Relaxed structures from a DFT study of these cases:
- a 2-atom Nb cluster on hydroxylated monoclinic HfO2(-111), with 2.3 terminal OH and 2.3 bridging OH per nm²
- a single Nb adatom on hydroxylated monoclinic HfO2(-111), with 2.3 terminal OH and 2.3 bridging OH per nm²
- a 3-atom Nb cluster on hydroxylated monoclinic HfO2(-111), with 2.3 terminal OH and 2.3 bridging OH per nm²
- a 4-atom Nb cluster on hydroxylated monoclinic HfO2(-111), with 2.3 terminal OH and 2.3 bridging OH per nm²
- a 5-atom Nb cluster on hydroxylated monoclinic HfO2(-111), with 2.3 terminal OH and 2.3 bridging OH per nm²
- a 6-atom Nb cluster on hydroxylated monoclinic HfO2(-111), with 2.3 terminal OH and 2.3 bridging OH per nm²

They can include metastable forms and reference structures, such as a clean host or a free molecule. Learned potentials proposed many of the starting structures, and made any amorphous part.

A slab (H12Hf36Nb2O78), relaxed in r2SCAN+rVV10 with the first 45 atoms held:
128
Lattice="11.8704 0 0 -4.9449 11.0328 0 0 0 29.8" pbc="T T F"
H 5.752 0.768 2.002
H 0.146 4.445 2.002
H 6.412 8.123 2.002
O 6.536 0.736 2.554
O 0.931 4.414 2.554
O 7.197 8.091 2.554
H 7.313 2.318 2.788
H 1.708 5.995 2.788
H -3.897 9.673 2.788
O 7.826 3.063 3.194
O 2.221 6.74 3.194
O -3.384 10.418 3.194
O 10.59 0.437 3.717
O 4.985 4.115 3.717
O -0.62 7.792 3.717
O 4.18 0.523 3.891
O -1.425 4.201 3.891
O 4.84 7.878 3.891
O 1.743 1.993 4.308
Hf 9.5 2.306 4.263
O 8.008 5.67 4.308
Hf 3.895 5.984 4.263
O 2.403 9.348 4.308
Hf -1.71 9.662 4.263
Hf 6.26 0.164 4.484
O 8.253 0.694 4.527
Hf 3.756 2.563 4.467
Hf 0.655 3.842 4.484
O 2.648 4.372 4.527
Hf -1.849 6.241 4.467
Hf 6.92 7.519 4.484
O -2.957 8.05 4.527
Hf 4.416 9.918 4.467
Hf 0.508 0.409 4.787
Hf 6.773 4.087 4.787
Hf 1.168 7.764 4.787
O 5.818 2.115 5.187
O 0.212 5.793 5.187
O 6.478 9.47 5.187
O -0.556 2.245 5.378
O 5.71 5.923 5.378
O 0.105 9.6 5.378
O 8.502 3.201 5.728
O 2.897 6.879 5.728
O -2.708 10.556 5.728
O 3.696 2.773 6.438
O -1.897 6.457 6.432
O 4.359 10.121 6.432
O 6.611 0.152 6.78
O 1.017 3.837 6.8
O 7.271 7.499 6.792
O 0.21 0.305 6.938
O 6.467 3.975 6.944
O 0.861 7.648 6.945
Hf 5.488 1.979 7.29
Hf -0.111 5.657 7.298
Hf 6.152 9.33 7.293
Hf -0.269 2.283 7.542
Hf 0.392 9.633 7.542
O 4.223 0.409 7.611
O -1.383 4.09 7.589
Hf 5.991 5.951 7.578
O 4.889 7.768 7.622
O 9.63 1.685 7.686
Hf 8.51 3.499 7.75
O 4.008 5.357 7.677
O -1.58 9.028 7.697
Hf 2.908 7.177 7.753
Hf -2.698 10.847 7.751
Hf 8.358 0.121 7.976
Hf 2.754 3.803 8.01
Hf -2.858 7.465 7.983
O 8.045 5.475 8.346
O 2.425 9.158 8.338
O 1.771 1.795 8.361
O 7.232 1.95 8.504
O -3.978 9.309 8.499
O 1.626 5.642 8.551
O 5.215 10.37 8.836
O 4.543 2.987 8.852
O -1.086 6.623 8.857
O -0.259 2.605 9.571
O 5.966 6.135 9.602
O 0.39 9.909 9.577
O 8.809 3.515 9.914
O 3.241 7.243 9.896
O -2.402 10.873 9.922
O 2.434 3.684 10.12
O -3.197 7.345 10.085
O 3.098 11.016 10.072
Hf 1.485 1.696 10.498
Hf 7.704 5.344 10.504
Hf 2.114 9.037 10.498
O 5.605 1.362 10.754
Hf 7.598 1.918 10.8
Hf 4.506 3.164 10.814
Hf 2.007 5.69 10.837
Hf -1.15 6.891 10.808
O 6.236 8.786 10.76
Hf -3.627 9.285 10.804
Hf 5.177 10.618 10.792
O 0.021 5.106 10.92
O 0.845 7.472 10.866
O 0.244 0.121 10.956
Hf -1.258 3.484 11.042
O 6.517 3.733 11.034
Hf -0.607 10.805 11.043
Hf 4.991 7.211 11.101
O 9.676 1.59 11.413
O 4.101 5.169 11.419
O -1.55 8.917 11.409
O 3.262 1.639 11.577
O -2.356 5.327 11.563
O 3.916 9.128 11.651
O 0.409 2.662 12.107
O 6.731 6.364 12.087
O 1.077 10.048 12.123
H 0.988 3.336 12.525
H 7.207 7.095 12.547
H 1.595 10.82 12.492
O 7.327 1.272 12.722
O -3.902 8.756 12.738
O 1.893 4.868 12.845
H 8.118 1.238 13.266
H 1.187 5.291 13.348
H -3.122 8.739 13.298
Nb 3.736 5.893 13.442
Nb 3.23 8.076 13.426

A slab (H12Hf36Nb2O78), relaxed in r2SCAN+rVV10 with the first 45 atoms held:
128
Lattice="11.8704 0 0 -4.9449 11.0328 0 0 0 29.8" pbc="T T F"
H 5.752 0.768 2.002
H 0.146 4.445 2.002
H 6.412 8.123 2.002
O 6.536 0.736 2.554
O 0.931 4.414 2.554
O 7.197 8.091 2.554
H 7.313 2.318 2.788
H 1.708 5.995 2.788
H -3.897 9.673 2.788
O 7.826 3.063 3.194
O 2.221 6.74 3.194
O -3.384 10.418 3.194
O 10.59 0.437 3.717
O 4.985 4.115 3.717
O -0.62 7.792 3.717
O 4.18 0.523 3.891
O -1.425 4.201 3.891
O 4.84 7.878 3.891
O 1.743 1.993 4.308
Hf 9.5 2.306 4.263
O 8.008 5.67 4.308
Hf 3.895 5.984 4.263
O 2.403 9.348 4.308
Hf -1.71 9.662 4.263
Hf 6.26 0.164 4.484
O 8.253 0.694 4.527
Hf 3.756 2.563 4.467
Hf 0.655 3.842 4.484
O 2.648 4.372 4.527
Hf -1.849 6.241 4.467
Hf 6.92 7.519 4.484
O -2.957 8.05 4.527
Hf 4.416 9.918 4.467
Hf 0.508 0.409 4.787
Hf 6.773 4.087 4.787
Hf 1.168 7.764 4.787
O 5.818 2.115 5.187
O 0.212 5.793 5.187
O 6.478 9.47 5.187
O -0.556 2.245 5.378
O 5.71 5.923 5.378
O 0.105 9.6 5.378
O 8.502 3.201 5.728
O 2.897 6.879 5.728
O -2.708 10.556 5.728
O 3.703 2.784 6.431
O -1.902 6.45 6.441
O 4.367 10.134 6.431
O 6.616 0.153 6.777
O 1.005 3.834 6.807
O 7.286 7.504 6.797
O 0.21 0.302 6.945
O 6.466 3.981 6.935
O 0.863 7.653 6.947
Hf 5.489 1.978 7.29
Hf -0.131 5.661 7.324
Hf 6.164 9.334 7.293
Hf 5.994 5.965 7.536
Hf 0.397 9.637 7.545
O 4.22 0.412 7.581
Hf -0.267 2.283 7.575
O -1.388 4.076 7.612
O 4.883 7.776 7.582
O 9.629 1.685 7.697
Hf 8.508 3.493 7.75
O 4.017 5.366 7.684
Hf 2.909 7.189 7.737
O -1.57 9.022 7.716
Hf -2.694 10.843 7.745
Hf 8.36 0.125 7.976
Hf 2.757 3.798 7.984
Hf -2.828 7.454 8.022
O 1.799 1.794 8.338
O 2.432 9.164 8.338
O 8.011 5.471 8.356
O 7.23 1.954 8.494
O 1.64 5.642 8.524
O -3.969 9.309 8.513
O 4.54 2.994 8.846
O 5.211 10.354 8.842
O -1.098 6.559 8.908
O -0.227 2.543 9.609
O 5.966 6.253 9.573
O 0.402 9.978 9.559
O 8.767 3.531 9.929
O 3.251 7.245 9.896
O -2.406 10.895 9.915
O 2.423 3.669 10.103
O -3.184 7.355 10.112
O 3.085 11.027 10.072
Hf 1.494 1.675 10.472
Hf 7.675 5.37 10.477
Hf 2.135 9.073 10.489
Hf 2.06 5.685 10.731
O 0.868 7.498 10.728
O 5.601 1.408 10.751
Hf 7.575 1.931 10.812
Hf 4.484 3.213 10.807
O 6.264 8.758 10.751
Hf -3.616 9.292 10.81
Hf 5.155 10.571 10.798
Hf -1.096 6.972 10.937
O 0.256 0.104 11.048
O 6.483 3.785 10.995
O 0.09 5.02 10.951
Hf -0.59 10.849 11.039
Hf -1.356 3.442 11.091
Hf 5.009 7.186 11.059
O 9.669 1.538 11.377
O 4.056 5.23 11.372
O -1.539 8.968 11.409
O 9.444 5.353 11.542
O 3.272 1.659 11.578
O 3.93 9.044 11.567
O 6.665 6.4 12.106
O 1.082 10.064 12.088
O 0.477 2.628 12.186
H 7.198 7.144 12.5
H 1.603 10.787 12.522
O 7.313 1.349 12.735
O -3.88 8.669 12.734
H 0.159 1.955 12.8
O 2.017 6.257 12.77
Nb 0.304 4.769 13.095
H 2.795 5.946 13.245
H 8.086 1.393 13.306
H -3.08 8.576 13.262
Nb -1.811 5.226 13.561

A slab (H12Hf36Nb2O78), relaxed in r2SCAN+rVV10 with the first 45 atoms held:
128
Lattice="11.8704 0 0 -4.9449 11.0328 0 0 0 29.8" pbc="T T F"
H 5.752 0.768 2.002
H 0.146 4.445 2.002
H 6.412 8.123 2.002
O 6.536 0.736 2.554
O 0.931 4.414 2.554
O 7.197 8.091 2.554
H 7.313 2.318 2.788
H 1.708 5.995 2.788
H -3.897 9.673 2.788
O 7.826 3.063 3.194
O 2.221 6.74 3.194
O -3.384 10.418 3.194
O 10.59 0.437 3.717
O 4.985 4.115 3.717
O -0.62 7.792 3.717
O 4.18 0.523 3.891
O -1.425 4.201 3.891
O 4.84 7.878 3.891
O 1.743 1.993 4.308
Hf 9.5 2.306 4.263
O 8.008 5.67 4.308
Hf 3.895 5.984 4.263
O 2.403 9.348 4.308
Hf -1.71 9.662 4.263
Hf 6.26 0.164 4.484
O 8.253 0.694 4.527
Hf 3.756 2.563 4.467
Hf 0.655 3.842 4.484
O 2.648 4.372 4.527
Hf -1.849 6.241 4.467
Hf 6.92 7.519 4.484
O -2.957 8.05 4.527
Hf 4.416 9.918 4.467
Hf 0.508 0.409 4.787
Hf 6.773 4.087 4.787
Hf 1.168 7.764 4.787
O 5.818 2.115 5.187
O 0.212 5.793 5.187
O 6.478 9.47 5.187
O -0.556 2.245 5.378
O 5.71 5.923 5.378
O 0.105 9.6 5.378
O 8.502 3.201 5.728
O 2.897 6.879 5.728
O -2.708 10.556 5.728
O 3.699 2.767 6.432
O -1.91 6.45 6.438
O 4.368 10.133 6.432
O 6.611 0.144 6.792
O 1.006 3.83 6.78
O 7.281 7.515 6.8
O 0.2 0.294 6.944
O 6.475 3.983 6.938
O 0.863 7.652 6.944
Hf 5.492 1.974 7.292
Hf -0.117 5.656 7.29
Hf 6.155 9.334 7.298
Hf -0.268 2.278 7.542
Hf 5.996 5.961 7.542
O 4.229 0.412 7.621
O -1.383 4.087 7.609
O 4.882 7.768 7.587
Hf 0.386 9.629 7.578
O 9.63 1.673 7.698
O 4.024 5.362 7.685
Hf 2.905 7.177 7.75
O -1.597 9.035 7.677
Hf 8.512 3.492 7.751
Hf -2.697 10.854 7.753
Hf 8.352 0.11 7.982
Hf 2.753 3.799 7.976
Hf -2.851 7.481 8.011
O 1.764 1.802 8.337
O 2.439 9.152 8.346
O 8.036 5.473 8.362
O 7.233 1.954 8.499
O 1.627 5.627 8.504
O -3.979 9.32 8.55
O 4.555 3.016 8.835
O -1.062 6.664 8.852
O 5.178 10.299 8.858
O -0.27 2.554 9.577
O 6.007 6.285 9.572
O 0.361 9.813 9.603
O 8.809 3.518 9.922
O 3.204 7.193 9.915
O -2.364 10.919 9.896
O 2.439 3.661 10.072
O -3.171 7.363 10.12
O 3.068 11.023 10.085
Hf 1.455 1.682 10.497
Hf 7.75 5.374 10.499
Hf 2.099 9.021 10.504
O 5.577 1.432 10.761
Hf 7.583 1.93 10.804
Hf 4.517 3.263 10.791
O 0 5.04 10.755
Hf 1.993 5.596 10.801
Hf -1.099 6.841 10.814
Hf -3.598 9.369 10.841
Hf 5.115 10.568 10.809
O 0.184 0.118 10.863
O 6.287 8.785 10.925
Hf -1.267 3.45 11.043
O 6.51 3.8 10.956
Hf 5.007 7.162 11.043
O 0.913 7.411 11.035
Hf -0.614 10.889 11.101
O 9.66 1.562 11.409
O 4.07 5.268 11.415
O -1.502 8.846 11.42
O -2.343 5.317 11.577
O 3.909 9.004 11.564
O 3.256 1.773 11.651
O 0.417 2.693 12.124
O 6.674 6.339 12.107
O 1.124 10.042 12.089
H 0.935 3.467 12.49
H 7.253 7.012 12.526
H 1.601 10.774 12.546
O 7.307 1.401 12.738
O 1.724 4.946 12.722
O -3.707 8.535 12.846
H 8.087 1.383 13.297
H 2.516 4.912 13.265
Nb 2.555 0.718 13.418
H 7.463 8.962 13.352
Nb -1.867 9.567 13.442

A slab (H12Hf36Nb2O78), relaxed in r2SCAN+rVV10 with the first 45 atoms held:
128
Lattice="11.8704 0 0 -4.9449 11.0328 0 0 0 29.8" pbc="T T F"
H 5.752 0.768 2.002
H 0.146 4.445 2.002
H 6.412 8.123 2.002
O 6.536 0.736 2.554
O 0.931 4.414 2.554
O 7.197 8.091 2.554
H 7.313 2.318 2.788
H 1.708 5.995 2.788
H -3.897 9.673 2.788
O 7.826 3.063 3.194
O 2.221 6.74 3.194
O -3.384 10.418 3.194
O 10.59 0.437 3.717
O 4.985 4.115 3.717
O -0.62 7.792 3.717
O 4.18 0.523 3.891
O -1.425 4.201 3.891
O 4.84 7.878 3.891
O 1.743 1.993 4.308
Hf 9.5 2.306 4.263
O 8.008 5.67 4.308
Hf 3.895 5.984 4.263
O 2.403 9.348 4.308
Hf -1.71 9.662 4.263
Hf 6.26 0.164 4.484
O 8.253 0.694 4.527
Hf 3.756 2.563 4.467
Hf 0.655 3.842 4.484
O 2.648 4.372 4.527
Hf -1.849 6.241 4.467
Hf 6.92 7.519 4.484
O -2.957 8.05 4.527
Hf 4.416 9.918 4.467
Hf 0.508 0.409 4.787
Hf 6.773 4.087 4.787
Hf 1.168 7.764 4.787
O 5.818 2.115 5.187
O 0.212 5.793 5.187
O 6.478 9.47 5.187
O -0.556 2.245 5.378
O 5.71 5.923 5.378
O 0.105 9.6 5.378
O 8.502 3.201 5.728
O 2.897 6.879 5.728
O -2.708 10.556 5.728
O 3.72 2.76 6.419
O 4.355 10.118 6.424
O -1.908 6.459 6.45
O 6.61 0.149 6.787
O 1 3.872 6.777
O 7.284 7.498 6.821
O 0.18 0.282 6.946
O 6.481 3.984 6.938
O 0.852 7.645 6.945
Hf 5.508 1.968 7.287
Hf -0.141 5.664 7.288
Hf 6.162 9.339 7.294
O 4.232 0.408 7.616
Hf -0.26 2.287 7.575
O -1.392 4.088 7.574
Hf 5.989 5.948 7.562
O 4.888 7.759 7.594
Hf 0.372 9.632 7.589
O 9.641 1.677 7.731
O 3.996 5.371 7.665
Hf 2.914 7.209 7.726
O -1.592 9.011 7.691
Hf -2.699 10.855 7.749
Hf 8.527 3.494 7.768
Hf 2.762 3.778 7.92
Hf 8.353 0.11 7.972
Hf -2.855 7.468 8.033
O 1.787 1.808 8.217
O 2.401 9.162 8.33
O 8.031 5.468 8.385
O 7.242 1.958 8.508
O 1.605 5.651 8.541
O -3.967 9.32 8.533
O 4.58 3.032 8.805
O 5.14 10.274 8.817
O -1.067 6.588 8.934
O -0.177 2.713 9.586
O 5.929 6.144 9.613
O 0.312 9.8 9.635
O 3.204 7.232 9.862
O -2.343 10.93 9.913
O 8.831 3.539 9.98
O 2.455 3.683 9.999
O -3.225 7.349 10.129
O 3.017 10.975 10.063
Hf 1.524 1.742 10.46
Hf 7.781 5.359 10.52
Hf 2.076 9.04 10.496
Hf 1.981 5.62 10.603
O 0.144 0.127 10.688
O 5.544 1.407 10.75
Hf 7.58 1.913 10.788
Hf 4.561 3.321 10.753
O 6.262 8.719 10.772
Hf -3.609 9.367 10.806
Hf 5.074 10.519 10.776
Hf -1.121 6.886 10.896
O 6.526 3.789 11.025
Hf 4.981 7.174 11.046
O 0.918 7.407 11.032
O 9.632 1.479 11.237
Hf -1.213 3.375 11.202
O 0.139 5.011 11.202
Hf -0.648 10.85 11.178
O -1.623 8.847 11.428
O 3.861 5.305 11.476
O 3.325 1.958 11.635
O -2.336 5.373 11.611
O 3.883 8.971 11.577
O 6.621 6.338 12.136
O 1.096 10.056 12.103
H 1.609 10.779 12.541
O 7.354 1.359 12.72
H 7.096 6.943 12.718
Nb 0.283 0.862 12.785
O -4.194 9.574 12.817
O -0.976 2.721 13.204
Nb 2.385 1.432 13.345
H 8.141 1.369 13.273
H -3.414 9.633 13.389
H -0.526 3.326 13.806
O 1.058 1.067 14.902
H 0.755 1.606 15.637

A slab (H12Hf36Nb2O78, net moment 2 μB), relaxed in r2SCAN+rVV10 with the first 45 atoms held:
128
Lattice="11.8704 0 0 -4.9449 11.0328 0 0 0 29.8" pbc="T T F"
H 5.752 0.768 2.002
H 0.146 4.445 2.002
H 6.412 8.123 2.002
O 6.536 0.736 2.554
O 0.931 4.414 2.554
O 7.197 8.091 2.554
H 7.313 2.318 2.788
H 1.708 5.995 2.788
H -3.897 9.673 2.788
O 7.826 3.063 3.194
O 2.221 6.74 3.194
O -3.384 10.418 3.194
O 10.59 0.437 3.717
O 4.985 4.115 3.717
O -0.62 7.792 3.717
O 4.18 0.523 3.891
O -1.425 4.201 3.891
O 4.84 7.878 3.891
O 1.743 1.993 4.308
Hf 9.5 2.306 4.263
O 8.008 5.67 4.308
Hf 3.895 5.984 4.263
O 2.403 9.348 4.308
Hf -1.71 9.662 4.263
Hf 6.26 0.164 4.484
O 8.253 0.694 4.527
Hf 3.756 2.563 4.467
Hf 0.655 3.842 4.484
O 2.648 4.372 4.527
Hf -1.849 6.241 4.467
Hf 6.92 7.519 4.484
O -2.957 8.05 4.527
Hf 4.416 9.918 4.467
Hf 0.508 0.409 4.787
Hf 6.773 4.087 4.787
Hf 1.168 7.764 4.787
O 5.818 2.115 5.187
O 0.212 5.793 5.187
O 6.478 9.47 5.187
O -0.556 2.245 5.378
O 5.71 5.923 5.378
O 0.105 9.6 5.378
O 8.502 3.201 5.728
O 2.897 6.879 5.728
O -2.708 10.556 5.728
O 3.695 2.756 6.435
O -1.91 6.445 6.434
O 4.363 10.122 6.433
O 6.61 0.157 6.797
O 1.004 3.823 6.786
O 7.274 7.504 6.788
O 0.205 0.3 6.939
O 6.473 3.974 6.94
O 0.862 7.655 6.942
Hf 5.486 1.979 7.299
Hf -0.115 5.659 7.296
Hf 6.155 9.332 7.296
Hf -0.272 2.276 7.548
Hf 5.998 5.954 7.547
O 4.226 0.414 7.64
O -1.382 4.091 7.616
O 4.89 7.767 7.617
Hf 0.392 9.633 7.569
O 9.618 1.683 7.672
Hf 8.515 3.502 7.747
O 4.02 5.356 7.659
Hf 2.909 7.167 7.743
O -1.586 9.041 7.682
Hf -2.698 10.853 7.758
Hf 8.364 0.112 7.983
Hf 2.751 3.799 7.982
Hf -2.85 7.476 7.988
O 2.454 9.146 8.33
O 1.758 1.797 8.359
O 8.033 5.474 8.353
O 7.236 1.956 8.525
O 1.63 5.63 8.494
O -3.97 9.312 8.505
O 4.553 3.02 8.844
O -1.058 6.685 8.846
O 5.215 10.366 8.847
O -0.309 2.515 9.586
O 5.981 6.202 9.578
O 0.407 9.86 9.594
O 8.798 3.529 9.915
O 3.2 7.186 9.914
O -2.419 10.898 9.951
O 2.413 3.668 10.069
O -3.191 7.332 10.085
O 3.086 11.009 10.083
Hf 1.452 1.689 10.515
Hf 7.733 5.365 10.511
Hf 2.132 8.998 10.473
O 5.591 1.39 10.73
O -0.018 5.059 10.738
O 6.259 8.746 10.731
Hf 7.581 1.937 10.752
Hf 4.484 3.232 10.808
Hf 1.977 5.595 10.811
Hf -1.116 6.891 10.81
Hf -3.616 9.284 10.816
Hf 5.152 10.56 10.811
O 0.227 0.098 11.016
Hf -1.271 3.473 11.048
O 6.513 3.768 11.014
Hf 5.008 7.148 11.038
O 0.904 7.43 11.004
Hf -0.617 10.846 11.078
O 9.594 1.579 11.44
O 4.055 5.247 11.406
O -1.539 8.908 11.373
O 3.244 1.721 11.562
O -2.348 5.339 11.576
O 3.933 9.008 11.558
O 0.396 2.712 12.105
O 6.683 6.395 12.098
O 1.198 10.015 12.104
H 1.871 10.691 12.343
H 0.915 3.457 12.512
H 7.199 7.137 12.51
O 1.692 4.988 12.728
O -3.898 8.697 12.734
O 7.183 1.331 12.769
H 2.465 4.943 13.296
H -3.13 8.698 13.313
H 7.939 1.387 13.365
Nb 5.281 0.635 13.865
Nb 5.851 0.598 15.851

A slab (H12Hf36Nb2O78, net moment 2 μB), relaxed in r2SCAN+rVV10 with the first 45 atoms held:
128
Lattice="11.8704 0 0 -4.9449 11.0328 0 0 0 29.8" pbc="T T F"
H 5.752 0.768 2.002
H 0.146 4.445 2.002
H 6.412 8.123 2.002
O 6.536 0.736 2.554
O 0.931 4.414 2.554
O 7.197 8.091 2.554
H 7.313 2.318 2.788
H 1.708 5.995 2.788
H -3.897 9.673 2.788
O 7.826 3.063 3.194
O 2.221 6.74 3.194
O -3.384 10.418 3.194
O 10.59 0.437 3.717
O 4.985 4.115 3.717
O -0.62 7.792 3.717
O 4.18 0.523 3.891
O -1.425 4.201 3.891
O 4.84 7.878 3.891
O 1.743 1.993 4.308
Hf 9.5 2.306 4.263
O 8.008 5.67 4.308
Hf 3.895 5.984 4.263
O 2.403 9.348 4.308
Hf -1.71 9.662 4.263
Hf 6.26 0.164 4.484
O 8.253 0.694 4.527
Hf 3.756 2.563 4.467
Hf 0.655 3.842 4.484
O 2.648 4.372 4.527
Hf -1.849 6.241 4.467
Hf 6.92 7.519 4.484
O -2.957 8.05 4.527
Hf 4.416 9.918 4.467
Hf 0.508 0.409 4.787
Hf 6.773 4.087 4.787
Hf 1.168 7.764 4.787
O 5.818 2.115 5.187
O 0.212 5.793 5.187
O 6.478 9.47 5.187
O -0.556 2.245 5.378
O 5.71 5.923 5.378
O 0.105 9.6 5.378
O 8.502 3.201 5.728
O 2.897 6.879 5.728
O -2.708 10.556 5.728
O 3.679 2.753 6.42
O -1.906 6.445 6.435
O 4.368 10.128 6.437
O 6.619 0.133 6.802
O 1.005 3.821 6.788
O 7.273 7.514 6.789
O 0.21 0.304 6.942
O 6.474 3.982 6.939
O 0.868 7.652 6.943
Hf 5.479 1.974 7.299
Hf -0.109 5.655 7.299
Hf 6.154 9.338 7.3
Hf 5.998 5.959 7.545
O 4.226 0.395 7.607
Hf -0.268 2.277 7.554
O -1.375 4.091 7.628
O 4.883 7.772 7.617
Hf 0.393 9.626 7.566
O 9.626 1.681 7.671
Hf 8.515 3.501 7.742
O 4.027 5.356 7.681
O -1.589 9.043 7.679
Hf 2.909 7.157 7.751
Hf -2.694 10.862 7.756
Hf 8.365 0.116 7.983
Hf 2.764 3.784 7.987
Hf -2.846 7.487 7.977
O 8.036 5.484 8.344
O 1.759 1.804 8.38
O 2.458 9.131 8.361
O 7.249 1.958 8.5
O 1.632 5.625 8.508
O -3.971 9.323 8.516
O 4.508 2.954 8.783
O -1.062 6.691 8.844
O 5.213 10.365 8.862
O -0.304 2.494 9.605
O 5.98 6.259 9.578
O 0.387 9.837 9.598
O 8.826 3.526 9.903
O -2.398 10.911 9.949
O 3.21 7.152 9.958
O 2.435 3.679 10.124
O -3.185 7.352 10.078
O 3.076 11.022 10.087
Hf 1.467 1.687 10.539
Hf 7.753 5.382 10.471
Hf 2.135 9.013 10.49
O 5.569 1.361 10.621
Hf 7.542 1.952 10.734
O -0.029 5.058 10.703
Hf 4.487 3.293 10.807
O 6.508 3.815 10.777
Hf -1.123 6.898 10.805
O 6.263 8.771 10.769
Hf -3.609 9.297 10.818
Hf 5.143 10.594 10.822
Hf 1.94 5.601 10.852
O 0.234 0.11 11.03
Hf -1.278 3.463 11.048
Hf 5.022 7.195 11.044
O 0.894 7.435 11.002
Hf -0.591 10.829 11.085
O -1.552 8.914 11.405
O 9.553 1.582 11.463
O -2.346 5.345 11.569
O 4.108 5.274 11.588
O 3.929 9.037 11.563
O 3.24 1.637 11.7
O 0.392 2.712 12.113
O 6.674 6.354 12.118
O 1.133 10.002 12.088
H 0.887 3.471 12.526
H 7.2 7.091 12.531
H 1.603 10.658 12.625
O 7.969 8.665 12.732
O 6.964 1.718 12.79
O 1.581 5.039 12.753
Nb 4.784 2.166 13.291
H -3.122 8.641 13.292
H 7.616 1.956 13.459
H 2.245 4.901 13.45
Nb 4.745 4.341 13.607

A slab (H12Hf36Nb2O78, net moment 2 μB), relaxed in r2SCAN+rVV10 with the first 45 atoms held:
128
Lattice="11.8704 0 0 -4.9449 11.0328 0 0 0 29.8" pbc="T T F"
H 5.752 0.768 2.002
H 0.146 4.445 2.002
H 6.412 8.123 2.002
O 6.536 0.736 2.554
O 0.931 4.414 2.554
O 7.197 8.091 2.554
H 7.313 2.318 2.788
H 1.708 5.995 2.788
H -3.897 9.673 2.788
O 7.826 3.063 3.194
O 2.221 6.74 3.194
O -3.384 10.418 3.194
O 10.59 0.437 3.717
O 4.985 4.115 3.717
O -0.62 7.792 3.717
O 4.18 0.523 3.891
O -1.425 4.201 3.891
O 4.84 7.878 3.891
O 1.743 1.993 4.308
Hf 9.5 2.306 4.263
O 8.008 5.67 4.308
Hf 3.895 5.984 4.263
O 2.403 9.348 4.308
Hf -1.71 9.662 4.263
Hf 6.26 0.164 4.484
O 8.253 0.694 4.527
Hf 3.756 2.563 4.467
Hf 0.655 3.842 4.484
O 2.648 4.372 4.527
Hf -1.849 6.241 4.467
Hf 6.92 7.519 4.484
O -2.957 8.05 4.527
Hf 4.416 9.918 4.467
Hf 0.508 0.409 4.787
Hf 6.773 4.087 4.787
Hf 1.168 7.764 4.787
O 5.818 2.115 5.187
O 0.212 5.793 5.187
O 6.478 9.47 5.187
O -0.556 2.245 5.378
O 5.71 5.923 5.378
O 0.105 9.6 5.378
O 8.502 3.201 5.728
O 2.897 6.879 5.728
O -2.708 10.556 5.728
O 3.701 2.776 6.431
O -1.912 6.45 6.433
O 4.369 10.129 6.437
O 6.617 0.149 6.789
O 1.006 3.828 6.788
O 7.279 7.511 6.792
O 0.207 0.294 6.946
O 6.466 3.977 6.936
O 0.865 7.657 6.943
Hf 5.492 1.981 7.295
Hf -0.126 5.662 7.306
Hf 6.159 9.331 7.297
Hf 5.996 5.961 7.536
Hf 0.393 9.636 7.546
O 4.219 0.417 7.6
Hf -0.265 2.28 7.554
O -1.381 4.082 7.604
O 4.882 7.771 7.599
O 9.633 1.672 7.689
Hf 8.518 3.49 7.746
O 4.022 5.364 7.69
O -1.585 9.041 7.694
Hf 2.904 7.174 7.753
Hf -2.699 10.856 7.754
Hf 8.364 0.114 7.988
Hf 2.749 3.8 7.981
Hf -2.837 7.467 8.004
O 1.764 1.804 8.349
O 8.023 5.465 8.343
O 2.441 9.151 8.351
O 7.244 1.956 8.498
O 1.625 5.632 8.511
O -3.975 9.303 8.542
O 4.537 3.002 8.839
O -1.087 6.649 8.851
O 5.219 10.331 8.867
O -0.283 2.538 9.595
O 6.009 6.277 9.571
O 0.415 9.939 9.56
O 8.832 3.541 9.922
O 3.206 7.209 9.923
O -2.414 10.914 9.913
O 2.414 3.663 10.079
O -3.186 7.32 10.113
O 3.098 11.024 10.085
Hf 1.474 1.692 10.515
Hf 7.73 5.341 10.475
Hf 2.137 9.055 10.506
O 5.607 1.41 10.725
Hf 7.597 1.933 10.801
Hf 4.49 3.22 10.8
O -0.041 5.077 10.793
Hf 1.975 5.604 10.808
Hf -3.582 9.292 10.801
Hf 5.167 10.572 10.825
O 6.503 3.765 10.935
Hf -1.084 6.928 10.867
O 6.291 8.762 10.89
O 0.261 0.091 11.032
Hf 4.997 7.149 11.035
O 0.917 7.466 10.986
Hf -0.588 10.855 11.025
Hf -1.254 3.452 11.085
O -1.505 8.974 11.284
O 9.67 1.561 11.421
O 4.045 5.251 11.386
O 3.273 1.679 11.569
O 3.923 9.029 11.57
O 9.444 5.283 11.703
O 0.435 2.704 12.115
O 6.623 6.288 12.058
O 1.08 10.086 12.09
H 0.945 3.458 12.52
H 1.59 10.827 12.508
O 7.29 1.382 12.729
O 1.713 4.992 12.724
O -3.574 8.798 12.855
H 6.899 6.133 13.013
H 8.056 1.379 13.308
H 2.486 4.963 13.294
H 7.473 8.906 13.342
Nb -2.677 6.805 13.351
Nb 8.383 6.079 15.162
